First-principles data

gaseous ZnEt(tBu), name: (tert-butyl)(ethyl)zinc
functional: B2GP-PLYP-D3(BJ)//ωB97X-D3(BJ)
vertical ionization energy: 8.09 eV

gaseous Hf(OMe)4(NHMe2), name: (dimethylamine)tetramethoxohafnium
functional: PBE0-D3(BJ)//ωB97X-D3(BJ)
remark: not checked against measurements
vertical ionization energy: 8.61 eV

gaseous CH2ClI, name: chloroiodomethane
functional: PBE0-D3(BJ)//ωB97X-D3(BJ)
vertical ionization energy: 9.63 eV
adiabatic IP: 9.57 eV

gaseous Mg(iPr)Cl, name: chloro(isopropyl)magnesium
functional: CCSD(T)//ωB97X-D3(BJ)
remark: not checked against measurements
vertical ionization energy: 8.80 eV
adiabatic IP: 8.07 eV
EA (adiabatic): 0.61 eV
E(neutral) − E(anion) at the anion's equilibrium geometry: 1.16 eV

gaseous OsOCl2, name: dichlorooxoosmium
functional: B2GP-PLYP-D3(BJ)//ωB97X-D3(BJ)
remark: not checked against measurements
vertical ionization energy: 9.19 eV
adiabatic IP: 9.10 eV
vertical electron affinity (VEA): 1.90 eV
EA (adiabatic): 2.26 eV
E(neutral) − E(anion) at the anion's equilibrium geometry: 2.46 eV

gaseous MnCl, name: manganese monochloride
functional: PBE0-D3(BJ)//ωB97X-D3(BJ)
remark: not checked against measurements
vertical ionization energy: 8.01 eV
adiabatic IP: 7.86 eV
vertical electron affinity (VEA): 1.15 eV
EA (adiabatic): 1.21 eV
E(neutral) − E(anion) at the anion's equilibrium geometry: 1.30 eV

gaseous Ir(CO)3(NO), name: tricarbonyl(nitrosyl)iridium
functional: ωB97M-V//ωB97X-D3(BJ)
remark: not checked against measurements
vertical ionization energy: 8.84 eV
vertical electron affinity (VEA): 0.48 eV
EA (adiabatic): 1.46 eV

gaseous NCl3, name: nitrogen trichloride
functional: B2GP-PLYP-D3(BJ)//ωB97X-D3(BJ)
vertical ionization energy: 10.36 eV

gaseous Rh(Me-amd)(CO)2, name: dicarbonyl(N,N'-dimethylacetamidinato)rhodium
functional: PBE0-D3(BJ)//ωB97X-D3(BJ)
remark: not checked against measurements
vertical ionization energy: 7.52 eV
adiabatic IP: 7.11 eV
EA (adiabatic): 0.39 eV
E(neutral) − E(anion) at the anion's equilibrium geometry: 1.38 eV

gaseous GaH2(NHtBu), name: (tert-butylamido)dihydridogallium
functional: r2SCAN-D4//ωB97X-D3(BJ)
remark: this method's mean absolute error is over its lab check's limit
vertical ionization energy: 8.46 eV

gaseous PCl2(OtBu), name: (tert-butoxy)dichlorophosphine
functional: r2SCAN-D4//ωB97X-D3(BJ)
remark: not checked against measurements
vertical ionization energy: 9.38 eV
adiabatic IP: 8.52 eV
EA (adiabatic): 1.10 eV
E(neutral) − E(anion) at the anion's equilibrium geometry: 3.10 eV

gaseous SiCpF3, name: (cyclopentadienyl)trifluorosilane
functional: PBE0-D3(BJ)//ωB97X-D3(BJ)
remark: not checked against measurements
vertical ionization energy: 8.92 eV
adiabatic IP: 8.55 eV

gaseous Mo(CO)(PH3), name: carbonyl(phosphine)molybdenum
functional: B2GP-PLYP-D3(BJ)//ωB97X-D3(BJ)
remark: not checked against measurements; a ground state's spin is unsure; the neutral has a lower form
vertical ionization energy: 6.67 eV
adiabatic IP: 5.98 eV
vertical electron affinity (VEA): 0.77 eV
electron affinity (adiabatic, anion rearranged): 2.27 eV

gaseous AlMe2(SMe), name: (methanethiolato)dimethylaluminium
functional: r2SCAN-D4//ωB97X-D3(BJ)
remark: not checked against measurements
vertical ionization energy: 8.86 eV
adiabatic IP: 8.44 eV
EA (adiabatic): 0.27 eV
E(neutral) − E(anion) at the anion's equilibrium geometry: 1.10 eV

gaseous AlH(NH2), name: amidohydridoaluminium
functional: PBE0-D3(BJ)//ωB97X-D3(BJ)
remark: not checked against measurements
vertical ionization energy: 7.83 eV
adiabatic IP: 6.96 eV
vertical electron affinity (VEA): 0.55 eV
EA (adiabatic): 0.87 eV
E(neutral) − E(anion) at the anion's equilibrium geometry: 1.12 eV

gaseous Ag(PH3), name: (phosphine)silver
functional: r2SCAN-D4//ωB97X-D3(BJ)
remark: not checked against measurements
vertical ionization energy: 6.08 eV
adiabatic IP: 5.98 eV
vertical electron affinity (VEA): 0.53 eV
adiabatic electron affinity (AEA) with the anion as a loose complex of fragments: 1.09 eV
E(neutral) − E(anion) at the optimised anion geometry (weakly bound fragments): 1.35 eV